Calculated properties

Compound  Symmetry  Functional  Volume [Å³/atom]
Fe3Al2Si  P-3m1  DFT-r2SCAN  11.0